Computed values

* Ir2CoPt (space group P4mm), spins up-up-down-down: DFT-LDA magnetization M 0.0 μB/atom
* α-oxygen (space group C2/m), at 1.5 GPa: vdW-DF-cx magnetization M 1.0 μB/atom
* Na2NiO4Pd (space group P2/m), spins up-up-down: DFT-LDA magnetization M 0.1 μB/atom
* Ta3NbW2Co2 (space group Pmm2), on the lattice of Ta3NbW2Ru2: r2SCAN+rVV10 magnetization M 0.3 μB/atom
* BiFe2NaO6 (space group R3), spins ferromagnetic: DFT (PBEsol) magnetization M 0.6 μB/atom
* MnO8Zr3 (space group R-3m), on the lattice of MnRh3O8: r2SCAN+rVV10 magnetization M 0.2 μB/atom
* GeMn2 (space group P6_3/mmc): DFT (PBEsol) magnetization M 1.4 μB/atom
* MnFe2Si3 (space group Cmmm): hybrid DFT (HSE06) magnetization M 1.1 μB/atom
* As2CoCsRb (space group Cmcm): DFT (PBE) magnetization M 0.2 μB/atom
* CuMnSc2Si4 (space group Amm2): DFT (r2SCAN) magnetization M 0.3 μB/atom
* Fe5Si (space group P-62m), -0.5% biaxial strain in the (0001) plane: DFT (r2SCAN) magnetization M 2.1 μB/atom
* RbCrSe2O8 (space group P-3), spins parallel: PBE0-1/3 magnetization M 0.2 μB/atom
* Mn2Ni3Zn (space group P-3m1): DFT (r2SCAN) magnetization M 1.6 μB/atom
* As4CdGe2Mn (space group I-4): hybrid DFT (HSE06) magnetization M 0.6 μB/atom
* S2Se4Ti2V (space group P3m1): DFT (r2SCAN) magnetization M 0.1 μB/atom
* Cs2F6Mo (space group P-3m1): TPSS magnetization M 0.2 μB/atom